gaseous PF2, name: phosphorus difluoride by CCSD(T)//ωB97X-D3(BJ) (remark: not checked against measurements) -> VIE 9.11 eV, IE_ad 8.82 eV, VEA 0.52 eV, adiabatic electron affinity E_ea 0.74 eV, E(neutral) − E(anion) at the anion's equilibrium geometry 0.99 eV
gaseous Ta(NtBu)F, name: (tert-butylimido)fluorotantalum by B2GP-PLYP-D3(BJ)//ωB97X-D3(BJ) (remark: not checked against measurements) -> VIE 7.11 eV, IE_ad 6.95 eV, adiabatic electron affinity E_ea 1.30 eV, E(neutral) − E(anion) at the anion's equilibrium geometry 1.74 eV
gaseous MgCp2, name: bis(cyclopentadienyl)magnesium by r²SCAN-D4//ωB97X-D3(BJ) (remark: not checked against measurements) -> VIE 7.77 eV, IE_ad 7.68 eV
gaseous WCl2Br, name: bromodichlorotungsten by CCSD(T)//ωB97X-D3(BJ) (remark: not checked against measurements) -> VIE 8.31 eV, VEA 1.60 eV, adiabatic electron affinity E_ea 1.94 eV, E(neutral) − E(anion) at the anion's equilibrium geometry 2.59 eV
gaseous MgCl(OMe), name: chloro(methoxo)magnesium by r²SCAN-D4//ωB97X-D3(BJ) (remark: not checked against measurements) -> VIE 9.50 eV, IE_ad 9.23 eV, VEA 0.30 eV, adiabatic electron affinity E_ea 0.82 eV, E(neutral) − E(anion) at the anion's equilibrium geometry 1.67 eV
gaseous Ni(C2H4)(CO)2, name: dicarbonyl(ethylene)nickel by B2GP-PLYP-D3(BJ)//ωB97X-D3(BJ) (remark: not checked against measurements; the double hybrid and the other functionals disagree) -> VIE 9.49 eV, IE_ad 9.17 eV
gaseous MoCl2I, name: dichloroiodomolybdenum by B2GP-PLYP-D3(BJ)//ωB97X-D3(BJ) (remark: not checked against measurements; spin-contaminated) -> VIE 8.74 eV
gaseous GaCl2(StBu), name: (tert-butanethiolato)dichlorogallium by PBE0-D3(BJ)//ωB97X-D3(BJ) (remark: not checked against measurements) -> VIE 9.36 eV, IE_ad 8.91 eV, adiabatic electron affinity E_ea 1.48 eV, E(neutral) − E(anion) at the anion's equilibrium geometry 2.65 eV